According to r²SCAN, Sr₂MgSn in Fm3̄m has a L* value of 79, a CIELAB a* of 0.00, a colour coordinate b* of -10 and a metric chroma C*_ab of 10.
At the r²SCAN level, NiAl3 in P42/n shows a L* value of 85, a CIELAB a* of 1, a colour coordinate b* of 1 and a metric chroma C*_ab of 1.
At the r²SCAN level, Ca₂AgGe₃ in Fmmm shows a L* value of 74, a CIELAB a* of -3, a colour coordinate b* of -1 and a metric chroma C*_ab of 4.
At the r²SCAN level, B2 LuPd shows a L* value of 80, a CIELAB a* of 11, a colour coordinate b* of 28 and a metric chroma C*_ab of 30.
According to r²SCAN, Ta₂Nb₃C₄ in C2/m has a L* value of 77, a CIELAB a* of 2, a colour coordinate b* of 3 and a metric chroma C*_ab of 3.
At the r2SCAN+rVV10 level, Y6Sn2BiTe3 in C2/m shows a L* value of 67, a CIELAB a* of 0.00, a colour coordinate b* of 2 and a metric chroma C*_ab of 2.
According to r²SCAN, YSc₂Cu₉ in R3̄m has a L* value of 81, a CIELAB a* of 0.00, a colour coordinate b* of 10 and a metric chroma C*_ab of 10.
According to r²SCAN, Ba₂Ag₆In in P3̄m1 has a L* value of 85, a CIELAB a* of 0.00, a colour coordinate b* of 6 and a metric chroma C*_ab of 6.
At the r²SCAN level, BaMg₆In₂ in P4/mmm shows a L* value of 87, a CIELAB a* of 2, a colour coordinate b* of 1 and a metric chroma C*_ab of 2.
At the r²SCAN level, W₃Mo₃B₄ in Amm2 shows a L* value of 82, a CIELAB a* of 1, a colour coordinate b* of 10 and a metric chroma C*_ab of 10.
According to r²SCAN, LaNiRh in P6̄m2 has a L* value of 81, a CIELAB a* of 0.00, a colour coordinate b* of 0.00 and a metric chroma C*_ab of 0.00.
At the r²SCAN level, Y3Pd4Al7 in C2/m shows a L* value of 82, a CIELAB a* of 0.00, a colour coordinate b* of 7 and a metric chroma C*_ab of 7.
According to r²SCAN, CaAg₂Ga in R3̄m has a L* value of 85, a CIELAB a* of -1, a colour coordinate b* of 26 and a metric chroma C*_ab of 26.
At the r²SCAN level, Ba₃InGaGe₂ in Imm2 shows a L* value of 72, a CIELAB a* of 0.00, a colour coordinate b* of -1 and a metric chroma C*_ab of 1.
According to r²SCAN, Sc6MgZn5 in Immm has a L* value of 76, a CIELAB a* of 0.00, a colour coordinate b* of 1 and a metric chroma C*_ab of 1.
At the r²SCAN level, Y3Os in Pnma shows a L* value of 77, a CIELAB a* of 1, a colour coordinate b* of -1 and a metric chroma C*_ab of 1.
According to r²SCAN, Hf₂TiAu in P4/mmm has a L* value of 84, a CIELAB a* of 1, a colour coordinate b* of 8 and a metric chroma C*_ab of 8.
According to r²SCAN, La₂Ga₃Ge in Fmmm has a L* value of 73, a CIELAB a* of 9, a colour coordinate b* of 2 and a metric chroma C*_ab of 9.
According to r²SCAN, Y₃Sc₂Al₃ in Immm has a L* value of 80, a CIELAB a* of -2, a colour coordinate b* of 2 and a metric chroma C*_ab of 3.
According to r2SCAN+rVV10, CoVSe4 in Cm has a L* value of 72, a CIELAB a* of -1, a colour coordinate b* of 4 and a metric chroma C*_ab of 4.
According to r2SCAN+rVV10, Ra2SrN2 in P-3m1 has a L* value of 59, a CIELAB a* of 17, a colour coordinate b* of -7 and a metric chroma C*_ab of 18.
At the r²SCAN level, Sr₅LaMg₆ in Immm shows a L* value of 80, a CIELAB a* of 3, a colour coordinate b* of 3 and a metric chroma C*_ab of 4.
According to r²SCAN, fcc Sm has a L* value of 81, a CIELAB a* of 1, a colour coordinate b* of 2 and a metric chroma C*_ab of 3.
At the r²SCAN level, LaZn₁₃ in Fm3̄c shows a L* value of 85, a CIELAB a* of -1, a colour coordinate b* of -1 and a metric chroma C*_ab of 2.
At the r²SCAN level, Ca₂Au₃Zn in Pmm2 shows a L* value of 77, a CIELAB a* of 1, a colour coordinate b* of -6 and a metric chroma C*_ab of 6.
At the r²SCAN level, CaLaPd₅Sb₂ in P4/mmm shows a L* value of 77, a CIELAB a* of -2, a colour coordinate b* of 4 and a metric chroma C*_ab of 5.
According to r²SCAN, Au₂Zn₂Bi in I4/mmm has a L* value of 87, a CIELAB a* of 1, a colour coordinate b* of 0.00 and a metric chroma C*_ab of 1.
At the r²SCAN level, Nb2Ru5GaSi2 in P4/mbm shows a L* value of 76, a CIELAB a* of 2, a colour coordinate b* of -1 and a metric chroma C*_ab of 2.
According to r²SCAN, SrNi₃In₂ in P6/mmm has a L* value of 72, a CIELAB a* of 11, a colour coordinate b* of 3 and a metric chroma C*_ab of 12.
According to r²SCAN, W2Rh5Pt in Amm2 has a L* value of 84, a CIELAB a* of 1, a colour coordinate b* of -3 and a metric chroma C*_ab of 3.
At the r²SCAN level, V₃Cr₂B₆ in Cmmm shows a L* value of 77, a CIELAB a* of 0.00, a colour coordinate b* of 6 and a metric chroma C*_ab of 6.
According to r2SCAN+rVV10, CuPd₂Te₆ in P3̄1m has a L* value of 92, a CIELAB a* of -1, a colour coordinate b* of 3 and a metric chroma C*_ab of 3.